First-principles data

When Rb₂Sc₂Sb₂S [I4/mmm, tetragonal] (cell parameters taken from Rb₂Sc₂Bi₂S) is calculated with DFT-HSE06, the theoretical E_gap is 0.00 eV. We ran HSE12 on Cu2Cr3TaS8 [R-3m] (remark: not the ground state) and found that its mean atomic volume is 17.8 Å³ per atom.